Simulation summary

crystal, space group, case, theory, largest atomic shift in the host crystal [angstrom]
ordered GaP₀.₂₅Sb₀.₇₅, "Amm2, orthorhombic", "neutral Pᵢ defect, 32-site supercell", DFT (PBEsol), 1.328